formula & case & method & remark & result \\
\hline
am-HfO$_2$ with a surface OH concentration of 6.7 per nm² & Ti atom (bonded to 4 Cl, and to O of the surface) of intact adsorbed TiCl4, at a coverage of 0.84/nm² & r2SCAN+rVV10 & one small patch, and a learned potential made the glass; a bond of the surface opens & shortest Ti–Cl bond length 2.19 Å; maximum bond distance r$_{max}$(Ti–Cl) 2.49 Å; adsorbate–substrate bond distance d(Ti–O) 1.71 Å; vertical offset Δz from the highest non-H atom of the pre-adsorption surface 0.7 Å \\
Mo(110), with half a layer of O in threefold hollows (2×1) & Ti atom (in Cl2Ti; bonded to 2 Cl, and to 2 O and Mo of the surface) of reacted TiCl4 (split into Cl2Ti (on Mo and O) and 2 × Cl (on Mo)), coverage 0.89 per nm² & r2SCAN+rVV10 & other products may be lower & shortest Ti–Cl bond length 2.21 Å; maximum bond distance r$_{max}$(Ti–Cl) 2.33 Å; length of the shortest bond from titanium to surface oxygen 1.78 Å; maximum Ti–O bond distance to the substrate 1.93 Å; adsorbate–substrate bond distance d(Ti–Mo) 3.13 Å; vertical offset Δz from the highest non-H atom of the pre-adsorption surface 1.3 Å \\
clean Al(111) & Ti atom (bonded to 4 Cl, and to 4 Al of the surface) of intact adsorbed TiCl4, at a coverage of 0.91/nm² & r2SCAN+rVV10 & - & shortest Ti–Cl bond length 2.30 Å; maximum bond distance r$_{max}$(Ti–Cl) 2.49 Å; length of the shortest bond from titanium to surface aluminum 2.72 Å; maximum Ti–Al bond distance to the substrate 3.08 Å; vertical offset Δz from the highest non-H atom of the pre-adsorption surface 2.3 Å \\
bare RuAl(110) & Ti atom (bonded to 4 Cl, and to Ru of the surface) of intact adsorbed TiCl4, coverage 1.00 per nm² & r2SCAN+rVV10 & partly dissociated, with a bond stretched by over 18%; at best metastable, as a reacted form is lower & shortest Ti–Cl bond length 2.39 Å; maximum bond distance r$_{max}$(Ti–Cl) 2.60 Å; adsorbate–substrate bond distance d(Ti–Ru) 2.11 Å; vertical offset Δz from the highest non-H atom of the pre-adsorption surface 1.9 Å \\
TiN(111) with a mixed O/OH termination (O:OH = 2:1) filling all sites of the next N layer & Ti atom (bonded to 4 Cl, and to O of the surface) of intact adsorbed TiCl4, at a coverage of 1.08/nm² & r2SCAN+rVV10 & an idealized termination & shortest Ti–Cl bond length 2.24 Å; maximum bond distance r$_{max}$(Ti–Cl) 2.32 Å; adsorbate–substrate bond distance d(Ti–O) 1.90 Å; vertical offset Δz from the highest non-H atom of the pre-adsorption surface 2.1 Å \\
Ir(111), with a quarter layer of O in fcc hollows (2×2) & Ti atom (bonded to 4 Cl, and to O of the surface) of intact adsorbed TiCl4, coverage 0.98 per nm² & r2SCAN+rVV10 & - & shortest Ti–Cl bond length 2.19 Å; maximum bond distance r$_{max}$(Ti–Cl) 2.46 Å; adsorbate–substrate bond distance d(Ti–O) 1.97 Å; vertical offset Δz from the highest non-H atom of the pre-adsorption surface 1.5 Å \\